NbRuP (space group Pnma, No. 62), r2SCAN structure, axes b < a < c by r2SCAN + Boltzmann transport with a constant mean free path (remark: not checked against measurements) → orbital contribution to the transverse MR ratio (3-axis avg., B·λ = 100 T·nm) 2.0 %, orbital contribution to the transverse MR ratio (3-axis avg., B·λ = 1000 T·nm) 69 %, orbital Δρ/ρ (B ∥ I, three-axis average, Bℓ = 100 T nm) 0.72 %, orbital Δρ/ρ (B ∥ I, three-axis average, Bℓ = 1000 T nm) 12 %
formation of ScCl2 and SiCl4 from ScCl3 and SiCl3 via gas-phase abstraction by PW6B95-D3(BJ)//ωB97X-D3(BJ) (remark: the same calculation in ωB97M-V missed its lab check on transition metals' reaction enthalpies) → H(products) − H(reactants) at 298 K 46.2 kJ mol⁻¹
amorphous Al2O3 with 7.2 OH per nm², C atom (bonded to 2 H and 2 C) of intact adsorbed EtCOOH, coverage 0.90 per nm² by r2SCAN on r2SCAN+rVV10 geometries (remark: one small patch, and a learned potential made the glass; the surface is metastable, as it has a lower form) → ground-state QTAIM charge of C 0.06 e, final-state partial charge on C from Bader analysis, including the charge of the core hole -1.07 e, increase in the adsorbate's Bader electron population with the core hole (an overestimate of the charge transfer) 0.08
amorphous Ga2O3, O atom (bonded to 3 Ga; 2.56 Å from the defect) at an O vacancy holding two H (charge 0; as two H on metals; the missing O was bonded to 3 Ga; nearest metals Ga at 1.7 Å, Ga at 1.9 Å, Ga at 2.1 Å, Ga at 2.9 Å and Ga at 3.2 Å) by LAK on r2SCAN geometries (remark: such values missed their lab check; a learned potential made the glass) → electric quadrupole coupling constant C_Q of the O-17 nucleus 6.43 MHz
gas-phase reaction Hf(CH3O)(MeCp)2(CH3) + cyclo[OSiH2OSiH2] → Hf(OSiH2OSiH2CH3)(CH3O)(MeCp)2, second reactant: a molecular model of a siloxane ring of two Si; surface modeled: silica by ωB97X-D3(BJ) → singlet TS entropy relative to isolated reactants (T = 298 K, p = 1 bar) -198.2 J/(mol K), ZPE(TS) − ΣZPE(isolated reactants) for the singlet path 6.4 kJ mol⁻¹
the reaction CH2NHC* → CHNHC* + H* on Ni(111) by harmonic transition-state theory on optB88-vdW//rev-vdW-DF2 (remark: the same calculation in rev-vdW-DF2 missed its lab check on barriers) → log10 of the forward rate constant in s⁻¹ at 200 °C 5.9, log10 of the forward rate constant in s⁻¹ at 300 °C 7.2, log10 of the forward rate constant in s⁻¹ at 400 °C 8.2, log10 of the reverse rate coefficient in s⁻¹ per surface site at 300 °C, for unit coverages of the reacting species 7.7
a-InGaZnO4, O atom (bonded to 2 In and 2 Zn; 3.09 Å from the defect) at an O vacancy (charge +2; the missing O was bonded to 2 In and 2 Zn; nearest metals Zn at 2.2 Å, In at 2.3 Å, In at 2.4 Å, Zn at 2.5 Å and Zn at 3.4 Å) by HSE06 on r2SCAN geometries (remark: such values missed their lab check; a learned potential made the glass) → electric quadrupole coupling constant C_Q of the O-17 nucleus -3.11 MHz
C (space group Fd-3m, No. 227), As–H defect pair (As(C)–H(i)), charge 0, C3v symmetry, local vibrational mode: the highest of 2, mainly a stretch of As-H by DFT (r2SCAN) → harmonic vibrational wavenumber 2814 cm^-1, harmonic frequency with the defect's H replaced by D 2004 cm^-1